{"compound": "Cu₂SiSe₄(101) slab", "space_group": "I-42m", "system": "film thickness 18.9 Å", "method": "HSE06", "density of electronic states g(E) within roughly 0.2 eV on either side of the Fermi level [states/eV per atom]": 0.573}
{"compound": "SnPb₂S₂Te(11-20) slab", "space_group": "P-3m1", "system": "film thickness 8.5 Å", "method": "HSEsol", "calculated band gap [eV]": 1.52}
{"compound": "AlGa₂BAs₄", "space_group": "Cm", "method": "r²SCAN+rVV10", "CBM effective mass [mₑ]": 0.28}
{"compound": "Al₃Ga₄As₇", "space_group": "P1", "system": "neutral As_{Ga} center (site 2 of 2), simulation box of 42 atoms", "method": "rev-vdW-DF2", "calculated largest energy gap near the Fermi level [eV]": 0.555, "calculated occupied-unoccupied gap [eV]": 0.555}
{"compound": "AlCuIrZr", "space_group": "F-43m", "method": "PBEsol", "remark": "without LO-TO splitting", "maximum zone-center phonon frequency (no LO-TO splitting) [cm-1]": 267}
{"compound": "RhMg₂Sr", "space_group": "R3m", "method": "PBEsol", "density of electronic states g(E) within roughly 0.4 eV on either side of the Fermi level [states/eV per atom]": 0.497}
{"compound": "Al₂MgB₆", "system": "thin film exposing the (10-10) face, thickness ≈ 14 Å, indexed as {11-20} in the underlying hexagonal cell, Ga substituted for the outermost Al", "method": "r2SCAN", "density of electronic states g(E) within roughly 0.2 eV on either side of the Fermi level [states/eV per atom]": 0.164}
{"compound": "HfPt7", "space_group": "I4/mmm", "system": "(100) surface, 9.9 Å film", "method": "PBEsol", "calculated band gap [eV]": 0.00}
{"compound": "Mn2FePdCoNi", "space_group": "I4mm", "method": "r2SCAN", "density of electronic states g(E) within roughly 0.4 eV on either side of the Fermi level [states/eV per atom]": 0.549, "spin polarization ratio near the Fermi energy [%]": -48.35, "largest local magnetic moment (spin contribution) [Bohr magnetons]": 3.894, "enthalpy of mixing ΔH_mix from the P4mm end members Mn₂FePdNi₂ and Mn₂FePdCo₂ [meV/atom]": -0.169}
{"compound": "RbCa2Cl5", "space_group": "Immm", "system": "(100) surface, 10.5 Å film", "method": "HSE06", "calculated band gap [eV]": 5.40}
{"compound": "La2YPt2", "space_group": "P4/mbm", "method": "r²SCAN+SOC", "density of electronic states g(E) within roughly 0.4 eV on either side of the Fermi level [states/eV per atom]": 0.887}
{"compound": "ordered Cd₀.₈Hg₀.₂Te(100) slab", "space_group": "I-4m2", "system": "film thickness 4.6 Å", "method": "HSE06", "surface energy σ [J/m²]": 0.17}
{"compound": "SnNi₂Y₂", "system": "thin film exposing the (010) face, thickness ≈ 11 Å, Au substituted for the outermost Ni", "method": "rMS-RPBEl", "vacuum work function [eV]": 3.97}
{"compound": "SnZnCuAgTe₄", "space_group": "I-4", "method": "HISS", "remark": "doubtful", "calculated largest energy gap near the Fermi level [eV]": 0.866}
{"compound": "InBP2", "space_group": "P3m1", "system": "Fe substituting for In (site 1 of 2), 1 in 8", "method": "WC", "remark": "doubtful: it includes the strain energy of another functional's geometry", "substitutional energy [eV]": -2.03}
{"compound": "Ti₃Ba₂Se₈(110) slab", "space_group": "C2/m", "system": "film thickness 6.6 Å", "method": "MACE-MPA-0 (machine-learned potential)", "surface energy σ [J/m²]": 0.18}
{"compound": "ordered Sr₀.₂₅Ca₀.₇₅Cu", "space_group": "P3m1", "system": "Ag_{Cu} center (site 2 of 4), site fraction 1/16", "method": "r2SCAN", "substitutional energy [eV]": -0.07}
{"compound": "Mg5Sc3", "space_group": "I4/mmm", "system": "(100) surface, 12.6 Å film", "method": "MVS", "density of electronic states g(E) within roughly 0.2 eV on either side of the Fermi level [states/eV per atom]": 0.879}
{"compound": "ordered HfS₀.₂₅Se₁.₇₅", "space_group": "Pm", "system": "neutral Vac_{Se} center (site 3 of 7), simulation box of 24 atoms", "method": "optB88-vdW", "remark": "doubtful: the moment doesn't fit the electron count, so bands are partly filled on this k-mesh", "total spin magnetic moment of the cell [Bohr magnetons]": 1.567, "largest local magnetic moment (spin contribution) [Bohr magnetons]": 0.405}
{"compound": "Al₅Cu₂", "system": "thin film exposing the (101) face, thickness ≈ 8 Å, Pt substituted for the outermost Cu", "method": "HSE06", "vacuum work function [eV]": 4.29}
{"compound": "Al₆Cu₃NiCo₂", "space_group": "Cm", "system": "Pd_{Cu} center (site 2 of 3), site fraction 1/9", "method": "AM05", "remark": "doubtful: it includes the strain energy of another functional's geometry", "substitutional energy [eV]": -1.09}
{"compound": "BaScAuS3", "space_group": "Cmcm", "system": "neutral S interstitial, 36-atom cell", "method": "PBE0", "calculated largest energy gap near the Fermi level [eV]": 2.953, "calculated occupied-unoccupied gap [eV]": 2.953}
{"compound": "CrCsSe₂(11-20) slab", "space_group": "R-3m", "system": "film thickness 3.9 Å", "method": "PBEsol", "largest local magnetic moment (spin contribution) [Bohr magnetons]": 2.869}
{"compound": "Ga₆PAs₅", "space_group": "P31m", "system": "S_{As} center (site 2 of 2), site fraction 1/15", "method": "r2SCAN", "cell parameter a [Å]": 6.908, "c-axis length [Å]": 6.502, "average distance from the dopant site to its 4 nearest neighbors [Å]": 2.483, "per-atom volume change ΔV/V_0 [%]": 0.424}